| crystal | symmetry | case | method | theoretical band-gap energy [eV] |
|---|---|---|---|---|
| KTlPb2Cl6 | R3, No. 146 | +1% biaxial strain in the (10-10) plane | PBEsol | 2.87 |
| Zr8Co2NiPt | P422, No. 89 | - | HSE03 | 0.00 |
| NaSrTeI | R3m, No. 160 | - | PBEsol0 | 3.92 |
| Cu3TaS3Te | R3m, No. 160 | - | HSE06 | 2.43 |
| Sr2CuO4 | I4/mmm, No. 139 | at 8 GPa | r2SCAN+D3(BJ) | 0.00 |
| Ba4GeP | P4/mmm, No. 123 | - | MS-PBEl | 0.00 |
| CuIn4Sb4S | R3m, No. 160 | on the lattice of CdIn4Sb4S | HSE06 | 0.00 |
| TiVWCo | Imm2, No. 44 | - | rev-vdW-DF2 | 0.00 |